Calculated properties

We ran r²SCAN on BiRu2O6 in P-31m (element: Ru) and found that its site-to-site spread (max − min) in ⁹⁹Ru Mössbauer isomer shift is 0.00 mm/s and its ruthenium-99 nuclear electric quadrupole coupling is 0.20 mm/s.

We ran r²SCAN on Ta2WRu in Fm-3m (element: Ru) and found that its site-to-site spread (max − min) in ⁹⁹Ru Mössbauer isomer shift is 0.00 mm/s and its ruthenium-99 nuclear electric quadrupole coupling is 0.00 mm/s.